rhombohedral PbAg2GeCl6 (R3, #146) by HISS => single-crystal elastic constant C13 8.45 GPa, single-crystal elastic constant C33 13.90 GPa, single-crystal elastic constant C44 3.83 GPa, ν_H 0.363, polycrystalline P-wave velocity 2.089 km s⁻¹, transverse elastic wave velocity in the polycrystal 0.969 km s⁻¹
LuNbN2 (P63/mmc) by HSE06 => single-crystal elastic constant C13 127.1 GPa, single-crystal elastic constant C33 569.5 GPa, single-crystal elastic constant C44 196.1 GPa, ν_H 0.207, polycrystalline P-wave velocity 7.044 km s⁻¹, transverse elastic wave velocity in the polycrystal 4.283 km s⁻¹
hexagonal GaAgSc (P-6m2, #187) by PBEsol => single-crystal elastic constant C13 57.73 GPa, single-crystal elastic constant C33 124.3 GPa, single-crystal elastic constant C44 45.03 GPa, intraband plasma frequency ω_p (isotropic average) 5.200 eV, free-carrier plasma energy in the ab plane 4.142 eV, Drude plasma energy ħω_p along the c axis 6.841 eV
RbInS2 (I4/mcm) by PBEsol => single-crystal elastic constant C13 8.25 GPa, single-crystal elastic constant C33 92.42 GPa, single-crystal elastic constant C44 10.43 GPa, ν_H 0.259, polycrystalline P-wave velocity 3.276 km s⁻¹, transverse elastic wave velocity in the polycrystal 1.869 km s⁻¹